DFT results

[r2SCAN+rVV10] AuITe (P2₁/c, No. 14): formation energy = -0.13 eV atom⁻¹
[r2SCAN meta-GGA] boron nitride (P6̄m2, No. 187): maximum on-site magnetic moment = 0.09 Bohr magnetons, saturation magnetisation μ_0M_s = 0.01 T, spin polarization ratio at the Fermi energy (absolute value) = 27 %, lowest energy among non-FM spin configurations, referenced to FM = 34.9 meV per magnetic atom
[r2SCAN+rVV10] Cl₅Te₂Zr (P1̄, No. 2): theoretical density = 3.64 g/cm³, atomisation energy per atom = 3.66 eV atom⁻¹
[r2SCAN+U fit to orders, Monte Carlo] chromium(III) oxychloride (Pmmn, No. 59), transition: Curie: Curie temperature from energy mapping = 60 K
[r2SCAN meta-GGA] Eu2YBe2Si4 (Cmmm): formation energy = -0.57 eV atom⁻¹
[r2SCAN meta-GGA] Ru3Sn4As3 (Im-3m): formation energy = -0.16 eV atom⁻¹
[r2SCAN+U] CaO₃V (C2/c, No. 15): maximum on-site magnetic moment = 0.75 Bohr magnetons, saturation magnetisation μ_0M_s = 0.00 T, lowest energy among non-FM spin configurations, referenced to FM = -12 meV per magnetic atom
[r2SCAN meta-GGA] V3OsBe3 (P6mm): maximum on-site magnetic moment = 1.00 Bohr magnetons, saturation magnetisation μ_0M_s = 0.25 T, spin polarization ratio at the Fermi energy (absolute value) = 23 %
[r2SCAN+rVV10] BaN₂Si (Cmce, No. 64): B_0 = 108 GPa
[r2SCAN meta-GGA] CdInV2O6 (Pmn21): formation energy = -2.15 eV atom⁻¹
[r2SCAN meta-GGA] MnOF2 (Cc): volume = 10.4 Å³ per atom
[r2SCAN+U] lithium nickel vanadate (P4₁22, No. 91): theoretical density = 4.36 g/cm³, energy relative to the most stable decomposition products = -7 meV per atom [observed: LiNiVO4 (spinel, Fd-3m): density 4.328 g/cm³ (X-ray density)]
[DFT (PBE)] RbOH (Cmc21): magnetic moment = 0.00 Bohr magnetons per atom
[r2SCAN meta-GGA] Mn2Fe2GaN5 (C2) (remark: the magnetic order is undecided): magnetic moment = 0.00 Bohr magnetons per atom
[r2SCANh] AgLaO₂ (R3̄m, No. 166): magnetic moment = 0.00 Bohr magnetons per atom
[r2SCAN meta-GGA] NaAl(SO4)2 (C2): formation energy = -1.93 eV atom⁻¹
[PBEsol+DMFT at 600 K] Br₅MnRu (Cm, No. 8), double counting: following, kelvin: 600: magnetic-ion PDOS normalized to the total DOS at the poorer DMFT gap edge (0 when the gap is absent or determined by a wide band) = 77 %
[r2SCAN+U] Ca₂Fe₃LaO₈ (R3̄m, No. 166): calculated smallest direct gap = 2.13 eV
[r2SCAN meta-GGA] Zr2Ni3As2Te (I-4m2): magnetic moment = 0.00 Bohr magnetons per atom
[r2SCAN meta-GGA] B₃BeY (P4/mbm, No. 127): theoretical density = 3.79 g/cm³, atomisation energy per atom = 5.70 eV atom⁻¹, density of states at the Fermi level = 0.276 per eV per atom
[r2SCAN meta-GGA] C₂N₂Ti₃V (I4/mmm, No. 139): theoretical density = 5.39 g/cm³, atomisation energy per atom = 6.79 eV atom⁻¹, density of states at the Fermi level = 0.37 per eV per atom
[G0W0 with the Bethe-Salpeter equation (from r2SCAN)] F₂InO₄Re (P1, No. 1): lowest direct excitonic transition energy from G₀W₀ and the Bethe–Salpeter equation = 3.25 eV, calculated binding energy of the exciton associated with the optical gap = 1.97 eV
[r2SCAN+rVV10] Cs₂Hg₃Te₄ (Ibam, No. 72): modulus of rigidity = 9 GPa, E-modulus = 23 GPa
[r2SCAN meta-GGA] CoCrFeO₄ (Imma, No. 74): theoretical density = 5.34 g/cm³, energy relative to the most stable decomposition products = -1 meV per atom, atomisation energy per atom = 5.30 eV atom⁻¹
[HSE06 hybrid DFT] AlCa₂NbO₆ (P2₁/c, No. 14): calculated smallest direct gap = 5.17 eV
[r2SCAN meta-GGA] U5N6S4 (I4/mmm), species: H2, start: crystal: energy released on H₂ uptake = 0.59 eV per molecule, first-step H₂ uptake by mass = 0.22 %
[GW (G0W0 from HSE06)] barium hydride (P4₂/mnm, No. 136), start: HSE06: calculated band-gap energy = 4.64 eV
[DD-r2SCANH] BKO₆Si₂ (P1, No. 1): calculated band-gap energy = 9.07 eV
[r2SCAN+U] Ca₃Cl₂Fe₂O₅ (I4/mmm, No. 139): magnetic moment = 0.00 Bohr magnetons per atom
[r2SCAN meta-GGA] LaGdI5Br (P1) (remark: the magnetic order is undecided): magnetic moment = 0.88 Bohr magnetons per atom
[DFT (PBE)] BiCl₃Gd₂O₃ (Pmmn, No. 59): maximum on-site magnetic moment = 6.79 Bohr magnetons, saturation magnetisation μ_0M_s = 0.00 T, lowest energy among non-FM spin configurations, referenced to FM = -3 meV per magnetic atom
[r2SCAN meta-GGA] OsRuV₂ (Fm3̄m, No. 225), NSP calculation: formation energy = -0.30 eV atom⁻¹